| compound | symmetry | case | theory | isomer shift of ¹¹⁹Sn [mm/s] |
|---|---|---|---|---|
| PtSnSi | R-3m | element: Sn | r²SCAN+rVV10, calibrated | 2.31 |